First-principles data

- ordered Ba0.5Sr0.5GeO3 [P4/mmm], Sr_Ba[0] center, vs. pure elements, 40 atoms/cell: PET-MAD-S 1.6 (machine-learned potential) formation energy E_f -0.55 eV
- ordered Sn0.75Si0.25O2 [Cmmm], v_O[0] center (next to 3 Sn), vs. pure elements, 24 atoms/cell: MACE-MPA-0 (machine-learned potential) formation energy E_f 4.51 eV
- InGaAl2O6 [R3], neutral In-on-Al antisite (site 2 of 2), 40-atom cell, from the pure elements: SevenNet-l3i5 (machine-learned potential) formation energy E_f 4.36 eV
- CoNi3Si8 [Cmmm], neutral Ni vacancy (site 2 of 2), 24-atom cell, from the pure elements: PET-OMat-S (machine-learned potential) formation energy E_f 2.64 eV
- Ga3AlAs4 [P3m1], neutral Al-on-As antisite (site 4 of 4), 32-atom cell, from the pure elements: DFT-PBE (remark: doubtful) formation energy E_f 2.07 eV
- TiNbB2 [Amm2], v_B[0] center (site 2 of 2), vs. pure elements, 28 atoms/cell: PET-OMat-S (machine-learned potential) formation energy E_f 3.08 eV
- S [P3121], neutral S vacancy, 24-atom cell, from the pure elements: DFT-PBE (remark: doubtful: it includes the strain energy of another functional's geometry) formation energy E_f 0.98 eV
- ordered Sc0.75Al0.25N [C2/m], v_Al[0] center, vs. pure elements, 32 atoms/cell: DFT-PBEsol (remark: doubtful) formation energy E_f 7.79 eV
- ordered MoSSe0.5Te0.5 [P3m1], Se_Te[0] center, vs. pure elements, 24 atoms/cell: PET-OMat-S+D3(BJ) (machine-learned potential) formation energy E_f -0.87 eV
- ordered In0.5Ga0.5S0.25Se0.75 [P3m1], v_Se[0] center (site 2 of 3), (0001) biaxial strain ε = +1% (indexed on the ordered crystal's axes), 32 atoms per cell, elemental reference states: PBE+D3(BJ) formation energy E_f 3.04 eV
- ordered Na0.5Li0.5Ta0.5Nb0.5O3 [R3], v_O[0] center (3-fold site), vs. pure elements, 40 atoms/cell: DFT-r2SCAN (remark: doubtful: it includes the strain energy of another functional's geometry) formation energy E_f 6.49 eV
- CoNi [R-3m], neutral Co vacancy, 32-atom cell, Ni-rich: DFT-PBEsol formation energy E_f 1.83 eV
- PtTe [R-3m], Pt_Te[0] center, 28-site supercell, μ_Pt at the Pt-rich limit: PET-OMAD-S (machine-learned potential) (remark: doubtful: it includes the strain energy of another functional's geometry) formation energy E_f 1.97 eV
- WSiC2 [P63mc], W_Si[0] center, vs. pure elements, 32 atoms/cell: SevenNet-l3i5 (machine-learned potential) formation energy E_f 1.50 eV
- Cd2Hg2Se3Te [Pm], neutral Te vacancy, 32-atom cell, from the pure elements: DFT-PBEsol formation energy E_f 1.25 eV
- BeZnSe2 [P3m1], v_Be[0] center, vs. pure elements, 36 atoms/cell: DFT (LDA) formation energy E_f 2.87 eV
- HfTiO4 [P21/m], neutral Hf vacancy, 24-atom cell, from the pure elements: DFT-PBE (remark: doubtful: the cells may be in different spin or electronic states, so their differences needn't come from the stated change) formation energy E_f 15.47 eV
- Al, C_i[0] center, vs. pure elements, 27 atoms/cell: DFT-PBEsol (remark: doubtful) formation energy E_f 1.41 eV
- Al3Ag [Pm-3m], neutral Ag vacancy, 32-atom cell, Al-rich: PBE+D3(BJ) (remark: doubtful: it includes the strain energy of another functional's geometry) formation energy E_f 1.02 eV
- HfZr2CN2 [P3m1], v_Zr[0] center (next to 6 N), vs. pure elements, 24 atoms/cell: DFT-PBEsol formation energy E_f 3.87 eV
- Ag3Cd [P63/mmc], Ag_Cd[0] center, 24-site supercell, μ_Ag at the Ag-rich limit: r2SCAN+D3(BJ) (remark: doubtful: it includes the strain energy of another functional's geometry) formation energy E_f 0.04 eV
- ordered Hf0.75Zr0.25O2 [I-42m], v_Hf[0] center (site 2 of 2), vs. pure elements, 24 atoms/cell: DFT-PBEsol (remark: doubtful: the cell may not be fully relaxed) formation energy E_f 17.10 eV
- Ga7AlP6Sb2 [Pm], neutral Sb-on-Ga antisite (site 6 of 7), 32-atom cell, from the pure elements: DFT-PBEsol formation energy E_f 2.20 eV
- chalcopyrite ZnGeP2 [I-42d], neutral P vacancy, 32-atom cell, from the pure elements: DFT-PBEsol (remark: doubtful) formation energy E_f 2.12 eV